- amorphous InGaZnO4, O atom (bonded to 2 In and 2 Ga; 3.84 Å from the defect) at interstitial H (charge -1; as a hydroxyl; nearest metals Zn at 2.6 Å, Zn at 2.7 Å, In at 2.7 Å, In at 2.9 Å and Zn at 3.4 Å): DFT (r2SCAN) (remark: such values missed their lab check; a learned potential made the glass; it may ionize in a larger cell; metals trap two of the electrons, and in HSE06 such forms are almost never as stable as charge +1) ¹⁷O quadrupolar coupling constant C_Q 2.75 MHz, quadrupole asymmetry parameter η 0.63